First-principles data

Crystal & System & Theory & Remark & Result \\
\hline
H_i near the a-HfO2/a-SiO2 interface & 4.0 Å inside a-SiO2 from interface 2, coordinated by 1 O (q = +1) or 1 Si (q = -1) & HSE06 hybrid DFT & one site in one model; a metastable level; includes a wider rearrangement of the stack; its depth differs with its charge; this method missed its lab check & (0/-1) charge transition level above the a-HfO2 VBM 3.05 eV; depth of the (0/-1) defect level below the conduction band edge of amorphous HfO2 2.51 eV; (0/-1) charge transition level above the a-SiO2 VBM 3.56 eV; depth of the (0/-1) defect level below the conduction band edge of amorphous SiO2 3.91 eV \\
vacant O site near the boundary between non-crystalline HfO2 and non-crystalline Al2O3 & interface 2, depth 1.9 Å into a-Al2O3, CN(Al) = 3, CN(Hf) = 1 & HISS & one site in one model; a metastable level in HSE06; a nearby site is lower; a lower state of another sort isn't counted; not converged with the cell's size; a lower structure may be missing; the same calculation in HSE06 missed its lab check & (+2/+1) charge transition level above the a-HfO2 VBM 5.10 eV \\
O_i near the a-HfO2/a-InGaZn4O7 interface & 0.5 Å into the amorphous InGaZn4O7 from interface 1, bonded to 1 Ga + 1 Hf + 1 O at charge 0, bonded to 1 Ga + 1 Hf + 2 Zn at charge -2 & HSE06 hybrid DFT & one site in one model; a metastable level; the glass itself may hold the carrier; this method missed its lab check & (-1/-2) charge transition level above the a-HfO2 VBM 1.41 eV; depth of the (-1/-2) defect level below the conduction band edge of amorphous HfO2 4.14 eV \\